Calculated properties

Formula, Symmetry, System, Functional, Result
PtMoSe4, No. 12, -, r2SCAN+rVV10, E_form -0.3 eV per atom
Zr4Au4AlGa3, P-43m, +1% uniaxial strain along [001], r2SCAN+SOC, strain energy per atom 0.731 meV per atom; uniaxial stress σ (positive in tension) 1.140 GPa
Hf2TaMn3, No. 166, -, HSE03, computed energy band gap 0.0 eV
PdHgIn4, No. 123, -, GGA-PBEsol, DOS within ~0.4 eV of E_F 0.344 states/eV per atom